Simulation summary

r²SCAN gives BaGa7 (space group C2/m) an average Bader volume of Ba of 27.4 Å³ and an average Bader volume of Ga of 20.9 Å³. r²SCAN predicts that La2Mn2C3 (space group C2/m) has an absolute value of the nuclear quadrupole coupling constant of manganese of 16.1 MHz and a highest ν_NQR(Mn) of 4.47 MHz. r²SCAN predicts that Ca3EuZr4O12 (space group Pm) has a Zr–O nearest-neighbor distance of 2.09 angstrom, a Ca–O nearest-neighbor distance of 2.33 angstrom and a Eu–O nearest-neighbor distance of 2.44 angstrom. r²SCAN gives YNi2Sb (space group P6_3/mmc) an interband ε2 averaged over 800–2500 nm of 26. r2SCAN+U gives Ga2CrVO6 (space group R3) a me* (DOS) of 8.3 mₑ, an electron effective density of states (Nc) at 300 K of 6.1e+20 cm^-3, a separation between the lowest conduction band and the next one of the same spin of 1.13 eV, an exchange splitting between the conduction band minima of the two spin channels of 1.08 eV, an effective mass of holes of 6.9 mₑ and a hole DOS mass mdh of 12 mₑ. r2SCAN+rVV10 shifted to the HSE06 gap gives HgH2F5 (space group P1) a computed E_onset − Eg of 0.06 eV, an E_onset (direct absorption, α = 10/μm) of 2.33 eV, a direct absorption coefficient at 589 nm of 0.00 per μm and an ideal solar cell efficiency η (thickness L = 0.5 μm, direct absorption) of 6.2 %. r²SCAN gives TaNi2Pt8 (space group C2/m) a Drude plasma energy ħΩ_p of 3.03 eV, a square root of the mean-square Fermi velocity of 2.37 ×10⁵ m/s, a resistivity–mean free path product (ρλ) of 14.5 ×10⁻¹⁶ Ω m², a lowest plasma frequency ωp of 2.77 eV, a largest principal value of ωp of 3.16 eV and a product of bulk resistivity and mean free path (ρ0λ) along the optimal axis of 12.7 ×10⁻¹⁶ Ω m². r²SCAN gives CrCo7 (space group P-6m2) a Drude plasma energy ħΩ_p of 4.31 eV, a square root of the mean-square Fermi velocity of 3.06 ×10⁵ m/s, a resistivity–mean free path product (ρλ) of 9.68 ×10⁻¹⁶ Ω m², a lowest plasma frequency ωp of 3.50 eV, a largest principal value of ωp of 5.60 eV and a product of bulk resistivity and mean free path (ρ0λ) along the optimal axis of 5.62 ×10⁻¹⁶ Ω m². r²SCAN gives LaFe2GeC (space group Cmcm) a K0 of 107 GPa. r²SCAN predicts that Mg8Ni2In (space group C2/m) has an average Mg Bader charge of 1.38 e, an average Ni Bader charge of -4.10 e and an average In Bader charge of -2.85 e. r²SCAN gives FePt8Cu2 (space group C2/m) a G-modulus of 76.3 GPa, an E-modulus of 207 GPa, a Poisson ratio of 0.36, a D_calc of 18.2 g/cm3, a hydrostatic bulk modulus of 239 GPa and a universal anisotropy index A^U of 0.65. r²SCAN gives RhCu6Au2 (space group P6/mmm) a principal component of the electric field gradient at the rhodium site of 4.83 ×10²¹ V/m², a Rh quadrupolar asymmetry parameter ηQ of 0.07, a principal component of the electric field gradient at the copper site of 2.01 ×10²¹ V/m², a Cu quadrupolar asymmetry parameter ηQ of 0.33, an absolute value of the nuclear quadrupole coupling constant of copper of 10.7 MHz and a highest ν_NQR(Cu) of 5.43 MHz. r2SCAN+U shifted to the HSE06 gap predicts that PbFeO(BO3) (space group Pnma) has a refractive index along the a axis at 589 nm of 2.08, a refractive index nb at 589 nm of 2.25 and a refractive index n in the crystallographic c direction at λ = 589 nm of 2.21. r²SCAN gives Ca6Pd5Sn (space group Immm) a reflectivity (450 nm) of 49 %, a reflectivity (550 nm) of 67 %, a reflectivity (633 nm) of 72 % and a reflectivity (650 nm) of 73 %. r2SCAN shifted to the HSE06 gap gives Ag6Si2O7 (space group P2/c) a n(589 nm) at 26° from c of 2.31, a refractive index n at 51° from [100] (λ = 589 nm) of 2.38 and a refractive index nb at 589 nm of 2.40. r²SCAN predicts that Mn3FeAs2 (space group Ibam) has a Fe–As nearest-neighbor distance of 2.53 angstrom and a Mn–As nearest-neighbor distance of 2.54 angstrom. r²SCAN gives La2NiCu3Sn4 (space group P-4m2) an ε2^inter(0.5 eV) of 67, an ε2^inter(0.75 eV) of 27, an ε2^inter(1 eV) of 23, an ε2^inter(1.25 eV) of 21, an ε2^inter(1.5 eV) of 20 and an ε2^inter(2 eV) of 17. r²SCAN gives AgGa5 (space group Cmmm) (remark: elastically unstable) an elastic stiffness constant C44 of -13.7 GPa, an elastic stiffness constant C55 of -0.3 GPa and an elastic stiffness constant C66 of -1.2 GPa. r²SCAN predicts that Ca3AuAl3Sn2 (space group P-62m) has a K0 of 60 GPa. r²SCAN predicts that Pt3Au5 (space group Cmmm) has a density of states at the Fermi level with spin-orbit coupling of 0.51 per eV per atom. r2SCAN+U+rVV10 gives K3HgMn2Cl9 (space group P-3m1) a mean local plus induced spin moment per Mn atom of 5 μB. r²SCAN predicts that ScZr2TiCo2 (space group Ibam) has an absolute value of the nuclear quadrupole coupling constant of zirconium of 30.0 MHz, a highest ν_NQR(Zr) of 8.98 MHz, a principal component of the electric field gradient at the titanium site of 2.25 ×10²¹ V/m², a Ti quadrupolar asymmetry parameter ηQ of 0.10, an absolute value of the nuclear quadrupole coupling constant of titanium of 13.4 MHz and a highest ν_NQR(Ti) of 2.87 MHz. r2SCAN+rVV10 predicts that TlTaOI4 (space group C2) has an average Tl Bader charge of 0.61 e, an average Ta Bader charge of 2.34 e, an average O Bader charge of -1.18 e and an average I Bader charge of -0.44 e. r2SCAN+rVV10 gives Sn4SbTe3 (space group I4/mmm) a real part of the dielectric constant at a wavelength of 633 nm of -24 and an ε″(633 nm) of 39.